{"formula": "amorphous In-Zn mixed oxide with a molar In-to-Zn ratio of 5:1", "case": "In atom (bonded to 5 O at 2.06 to 2.29 Å), defect-free quenched configuration #4", "xc": "LAK on r²SCAN geometries", "remark": "such values missed their lab check, which had only other elements; a learned potential made the glass", "quadrupole coupling C_Q of ¹¹⁵In [MHz]": -202}
{"formula": "amorphous In-Ga mixed oxide with a molar In-to-Ga ratio of 2:1", "case": "In atom (bonded to 5 O at 2.04 to 2.28 Å), defect-free quenched configuration #8", "xc": "r²SCAN with semicore states", "remark": "such values missed their lab check, which had only other elements; a learned potential made the glass", "quadrupole coupling C_Q of ¹¹⁵In [MHz]": -209}
{"formula": "amorphous In-Zn mixed oxide with a molar In-to-Zn ratio of 2:1", "case": "In atom (bonded to 6 O; 2.67 Å from the defect) at two interstitial H from a split H2 (charge 0; as one H on metal and a hydroxyl; the metals nearest to either H are Zn at 1.6 Å, Zn at 1.7 Å, In at 2.6 Å, Zn at 2.6 Å and In at 2.6 Å)", "xc": "LAK on r²SCAN geometries", "remark": "such values missed their lab check, which had only other elements; a learned potential made the glass", "quadrupole coupling C_Q of ¹¹⁵In [MHz]": -269}
{"formula": "amorphous 3:1:1 indium-gallium-zinc oxide", "case": "In atom (bonded to 5 O; 3.62 Å from the defect) at an O vacancy holding one H (charge +1; as H on metal; the missing O was bonded to 3 In; nearest metals In at 2.0 Å, In at 2.1 Å, In at 2.3 Å, Zn at 2.8 Å and Ga at 3.3 Å)", "xc": "LAK on r²SCAN geometries", "remark": "such values missed their lab check, which had only other elements; a learned potential made the glass; includes a lasting rearrangement of the glass", "quadrupole coupling C_Q of ¹¹⁵In [MHz]": -193}
{"formula": "non-crystalline InGaZnO₄ formed by cooling at 3 kelvin per picosecond", "case": "In atom (with a share of the trapped electrons; neighbours O at 2.27, 2.31 and 2.37 Å; nearest metal Zn at 3.00 Å; 2.82 Å from the defect) at interstitial H (charge -1; as a hydroxyl; nearest metals Ga at 2.3 Å, Zn at 2.4 Å, Zn at 2.5 Å, Zn at 2.6 Å and In at 2.6 Å)", "xc": "DFT (r2SCAN)", "remark": "such values missed their lab check, which had only other elements; a learned potential made the glass; it may ionize in a larger cell; metals trap two of the electrons, and in HSE06 such forms are almost never as stable as charge +1", "quadrupole coupling C_Q of ¹¹⁵In [MHz]": 183, "field-gradient asymmetry η": 0.56}
{"formula": "amorphous 3:2:1 indium-gallium-zinc oxide", "case": "In atom (bonded to 6 O; 3.85 Å from the defect) at an O vacancy holding two H (charge 0; as two H on metals; the missing O was bonded to 1 In, 1 Ga and 1 Zn; nearest metals Ga at 1.8 Å, Zn at 1.9 Å, In at 2.2 Å, Ga at 3.2 Å and Ga at 3.5 Å)", "xc": "DFT (r2SCAN)", "remark": "such values missed their lab check, which had only other elements; a learned potential made the glass", "quadrupole coupling C_Q of ¹¹⁵In [MHz]": 162, "field-gradient asymmetry η": 0.64}
{"formula": "amorphous In-Zn mixed oxide with a molar In-to-Zn ratio of 1:2", "case": "In atom (bonded to 5 O; 3.95 Å from the defect) at an O vacancy holding two H (charge +2; as one H on metal and a hydroxyl; the missing O was bonded to 2 In and 2 Zn; nearest metals In at 2.1 Å, Zn at 2.1 Å, Zn at 2.4 Å, In at 2.8 Å and Zn at 3.0 Å)", "xc": "HSE06 on r²SCAN geometries", "remark": "such values missed their lab check, which had only other elements; a learned potential made the glass", "quadrupole coupling C_Q of ¹¹⁵In [MHz]": -254}
{"formula": "amorphous 4:1:1 indium-gallium-zinc oxide", "case": "In atom (bonded to 6 O; to 5 O without the defect; 3.92 Å from the defect) at an O vacancy holding one H (charge -1; as H on metal; the missing O was bonded to 4 In; nearest metals In at 1.9 Å, In at 1.9 Å, In at 2.2 Å, In at 2.7 Å and In at 3.9 Å)", "xc": "LAK on r²SCAN geometries", "remark": "such values missed their lab check, which had only other elements; a learned potential made the glass; it may ionize in a larger cell; metals trap two of the electrons, and in HSE06 such forms are almost never as stable as charge +1", "quadrupole coupling C_Q of ¹¹⁵In [MHz]": -198}
{"formula": "amorphous In-Zn mixed oxide with a molar In-to-Zn ratio of 1:1", "case": "In atom (bonded to 6 O; 2.92 Å from the defect) at interstitial H (charge +1; as a hydroxyl; nearest metals Zn at 2.2 Å, In at 2.6 Å, In at 2.7 Å, In at 2.7 Å and In at 2.9 Å)", "xc": "LAK on r²SCAN geometries", "remark": "such values missed their lab check, which had only other elements; a learned potential made the glass", "quadrupole coupling C_Q of ¹¹⁵In [MHz]": 182}
{"formula": "amorphous 5:1:3 indium-gallium-zinc oxide", "case": "In atom (bonded to 5 O at 2.04 to 2.29 Å), defect-free quenched configuration #5", "xc": "r²SCAN with semicore states", "remark": "such values missed their lab check, which had only other elements; a learned potential made the glass", "quadrupole coupling C_Q of ¹¹⁵In [MHz]": -264}
{"formula": "non-crystalline In₂O₃", "case": "In atom (bonded to 5 O at 2.07 to 2.20 Å) (the lower in coupling of 2 such), defect-free quenched configuration #6", "xc": "LAK on r²SCAN geometries", "remark": "such values missed their lab check, which had only other elements; a learned potential made the glass", "quadrupole coupling C_Q of ¹¹⁵In [MHz]": -220}
{"formula": "amorphous In-Ga mixed oxide with a molar In-to-Ga ratio of 1:2", "case": "In atom (bonded to 7 O; 2.95 Å from the defect) at interstitial H (charge -1; as H on metal; nearest metals Ga at 1.5 Å, Ga at 1.9 Å, Ga at 2.8 Å, In at 3.0 Å and Ga at 3.1 Å)", "xc": "LAK on r²SCAN geometries", "remark": "such values missed their lab check, which had only other elements; a learned potential made the glass; usually not the lowest form at this charge", "quadrupole coupling C_Q of ¹¹⁵In [MHz]": -88}